Task: estimate the r2SCAN and HSE06 result for Gd3Ga5O12 (Ia-3d).
Answer: largest ωLO among the polar modes 707 cm⁻¹

Task: estimate the r2SCAN result for ThB4O8 (C2/c) (temp. 600 K).
Answer: ω at 50% κph accumulation 99 cm⁻¹ and ω at 90% κph accumulation 611 cm⁻¹

Q: What does r2SCAN give for Cs2HgF4 (I4/mmm)?
A: The specific heat capacity at constant volume cV (T = 298 K) is 0.306 kJ/(kg K).

Task: estimate the HSE06 result for TmCuPb (P63mc).
Answer: Seebeck coefficient α at room temperature without doping -10 μV K⁻¹, Seebeck coefficient α at 600 K without doping -19 μV K⁻¹ and Seebeck coefficient α at 900 K without doping -26 μV K⁻¹

Task: estimate the r2SCAN result for CaLa2B10O19 (C2).
Answer: static dielectric constant ε0 8.5

Task: estimate the r2SCAN+U and HSE06 result for Ba3CaMo2O9 (C2).
Answer: static dielectric constant ε0 30.2

Task: estimate the r2SCAN+rVV10 and r2SCAN result for Ba4OBr6 (P63mc).
Answer: frequency of the most intense Raman mode 89 cm⁻¹, strongest Raman peak area as % of total spectral area 15, scattering efficiency of the strongest Raman line 28 ×10⁻⁹ per cm per sr, total Raman scattering efficiency S 190 ×10⁻⁹ per cm per sr and ⟨ε∞⟩ 3.31

Task: estimate the r2SCAN+U result for MnPtHfO6 (P42nm) (remark: without LO-TO splitting).
Answer: maximum zone-center phonon frequency (no LO-TO splitting) 790 cm⁻¹